At the harmonic transition-state theory on rev-vdW-DF2 level, scission of surface-bound CHCC into surface-bound CH and C2 on Mo(321) (remark: this method missed its lab check on barriers) shows a log₁₀ of the forward rate constant kf (s⁻¹) at 200 °C of 5.5, a log₁₀ of the forward rate constant kf (s⁻¹) at 300 °C of 6.8, a log₁₀ of the forward rate constant kf (s⁻¹) at 400 °C of 7.7 and a log10 of the site-normalized backward rate constant in s⁻¹ at unit coverages, 300 °C of 3.9.
According to r²SCAN ΔSCF on r²SCAN+rVV10 geometries, an O atom (in C9H24HfN3O3; bonded to H and O) of the adsorbed product of the step O-Hf(NEtMe)3* + O3 → O-Hf(NEtMe)2(NMeCHMe-OOOH)* (earlier: Hf(NEtMe)4 binds at O-H and loses NEtMe as HNEtMe) on α-cristobalite SiO2(101) surface with 4.9 single silanol groups per nm² (coverage = 0.61/nm2) (remark: its lab check passed, but had no case like this; the product may have lower forms; less sure, as electrons probably drifted into a level that the hole pulls down) has an O 1s core ionization energy (relative to the vacuum level of the surface with no adsorbate, calibrated using one experimental peak) of 539.70 eV, an O 1s relative binding energy (substrate line set to zero) of 1.73 eV and a ΔBE_final(O 1s) vs. substrate peak of -0.35 eV.
According to harmonic transition-state theory on rev-vdW-DF2, the reaction Hacac* → acac* + H* on Al-terminated θ-CuAl2(001) (Hacac: acetylacetone (enol), acac: acetylacetonate) (remark: this method missed its lab check on barriers; the surface itself rearranges) has a log10 of the site-normalized backward rate constant in s⁻¹ at unit coverages, 300 °C of 3.3.
According to HSE06 on r²SCAN+rVV10 geometries, 3R-stacked bilayer MoSe2 (AbA BcB) (compressed along the stacking direction at 1 GPa, stacking written bottom first, anions in caps) (remark: not checked against measurements) has a calculated E_gap of 1.64 eV.
At the transition-state theory on ωB97M-V//r²SCAN+rVV10 level, the etch step (*N)2(*NH)Si(NH2) + COF2(g) → (*N)2(*NH)SiF + NH2(COF)(g) (COF2 replacing NH2) on β-Si3N4(0001) with 6.0 NH2 and 6.0 NH per nm² (1.50 nm² cell) (remark: r2SCAN+rVV10 missed its lab check on barriers; a barrierless path may exist) shows a base-10 logarithm of the forward rate per unoccupied site in s⁻¹, from the gas at 1 Torr, 25 °C of -3.8, a base-10 logarithm of the forward rate per unoccupied site in s⁻¹, from the gas at 1 Torr, 250 °C of -2.1, a base-10 logarithm of the forward rate per unoccupied site in s⁻¹, from the gas at 1 Torr, 600 °C of -1.1, a log10(k/s⁻¹) from the adsorbed state at 25 °C of 0.9, a log10(k/s⁻¹) from the adsorbed state at 250 °C of 5.8 and a log10(k/s⁻¹) from the adsorbed state at 600 °C of 8.4.
At the transition-state theory on optB88-vdW//r²SCAN+rVV10 level, the reaction HfCp(NMe2)3 → C11H22HfN3* + H* (by C-H scission; HfCp(NMe2)3 = (cyclopentadienyl)tris(dimethylamido)hafnium) at a full inhibitor layer of hexafluoroacetylacetone (enol) (bound by Hhfac → C5HO2F6* + ½ H2; 2.7 per nm²) on clean Cu(111) surface (in-plane cell area 1.48 nm², pressure of the gas 10 Pa) (remark: not checked against measurements; a product has no bond to the surface, and might desorb; an unconfirmed saddle; the inhibitors move aside, over an unknown barrier; with estimated vibrations) shows a log kb (base 10, backward reaction, s⁻¹) at 250 °C of 1.3.
According to HSE06 on r²SCAN geometries, a Zn atom (bonded to 4 O; 3.53 Å from the defect) at an O vacancy holding two H (charge +2; as one H on metal and a hydroxyl; the missing O was bonded to 1 In, 1 Ga and 1 Zn; nearest metals Ga at 1.8 Å, In at 2.1 Å, Zn at 2.6 Å, Ga at 3.1 Å and Zn at 3.8 Å) in amorphous InGaZnO4 of low density (4.75 g/cm³) (remark: such values missed their lab check; a learned potential made the glass) has a C_Q (e²qQ/h) of ⁶⁷Zn of 28.0 MHz.
At the r²SCAN+rVV10 level, the reaction O(surface) + 2 HBr(g) → 2 Br(surface) + H2O(g) on initially bare monoclinic HfO2(-111), after replacing 6.9 O per nm² by 2 Br each (1.31 nm² cell) (remark: not checked against measurements; a rebuilt layer, which a real surface needn't reach) shows a cumulative average reaction energy up to this coverage, starting from zero of -0.63 eV and a mean reaction energy between 5.3 nm⁻² and this coverage of 0.53 eV.
According to DFT (PBEsol), grain-boundary diffusion of N along the (11-21)[1-100] symmetric tilt boundary of hcp Ru (remark: the same calculation in r2SCAN missed its lab check) has a N_i migration barrier, [1-100] direction of 0.95 eV and a N_i migration barrier, [11-2-6] direction of 0.95 eV.
At the HSE06 ΔSCF on r²SCAN+rVV10 geometries level, a C atom (in C6H16HfN2; bonded to 2 H, N and C; C-N 1.45 Å, C-C 1.53 Å) of the adsorbed product of the step O-H* + O-Hf(NEtMe)3* → (O)2Hf(NEtMe)2* + HNEtMe (earlier: Hf(NEtMe)4 binds at O-H and loses NEtMe as HNEtMe) on hydroxylated α-Al2O3(0001) surface with 15.3 bridging OH groups per nm² (coverage = 0.73/nm2) (remark: its lab check passed, but had no case like this; the product may have lower forms) shows a C 1s core ionization energy (relative to the vacuum level of the surface with no adsorbate, calibrated using one experimental peak) of 290.03 eV.
At the r²SCAN with spin–orbit coupling level, LiIr3 (space group Imm2) (r2SCAN structure, axes a < c < b) shows a Sharvin conductance per unit area through the (111) plane of 1.02 ×10¹⁵ S/m².
According to HSE06-D3(BJ) on r²SCAN+rVV10 geometries, one H2 molecule on free-standing graphene with a divacancy (remark: r2SCAN+rVV10 missed its lab check on the few such cases measured; bonds of the sheet break open; one such state, which may not be the lowest) has an energy relative to the free gas (dissociated and chemisorbed) of -2.61 eV.